Calculated properties

unsupported (001) nanosheet comprising 6 cationic layers of m-HfO2 (P21/c), HCl adsorbed on both faces, 1 per 26 Å² on each; r2SCAN+rVV10 (remark: not checked against measurements); change from the bulk in the spacing between cation layers 1 and 2 (counted from the surface, mean of both faces) -1.6 %; change from the bulk in the spacing between cation layers 2 and 3 (counted from the surface, mean of both faces) -0.3 %; change from the bulk in the spacing between cation layers 3 and 4 (counted from the surface, mean of both faces) -0.4 %